Task: estimate the r2SCAN result for TaPt (#51).
Answer: cell volume per atom 16 Å³ per atom

Q: What does r²SCAN+rVV10 give for LiPuCl$_6$ (#162)?
A: The cell volume per atom is 27 Å³ per atom.

Q: What does r2SCAN give for SrZn$_2$GaSi (#44)?
A: The cell volume per atom is 19 Å³ per atom.

Task: estimate the r2SCAN result for BaIn$_4$Sn$_3$ (#123).
Answer: cell volume per atom 31 Å³ per atom

Task: estimate the r2SCAN result for LaMnFeP2 (I-4m2).
Answer: cell volume per atom 17 Å³ per atom

Task: estimate the r2SCAN result for K$_3$Mg$_2$HgF$_9$ (#164).
Answer: cell volume per atom 14 Å³ per atom

Q: What does r2SCAN give for SrMg$_2$AgAu$_4$ (#166)?
A: The cell volume per atom is 21 Å³ per atom.

Task: estimate the r2SCAN result for MgTi$_6$Pd$_{12}$ (#148).
Answer: cell volume per atom 15 Å³ per atom